DFT results

When MnRhCuZn (I-4m2, No. 119) is calculated with r²SCAN, the volume-normalized absorption cross section of a small nanosphere in water (400–700 nm) is 12 μm²/μm³ and the volume-normalized absorption cross section of a small nanosphere in water (700–1350 nm) is 3.1 μm²/μm³.
When Ho2FeC4 (Ibam) is calculated with r²SCAN, the modulus of rigidity is 72.0 GPa, the modulus of elasticity in tension is 188 GPa, the ν is 0.30, the D_calc is 8.16 g/cm3, the incompressibility K is 155 GPa and the universal anisotropy index (5G_V/G_R + K_V/K_R − 6) is 1.1.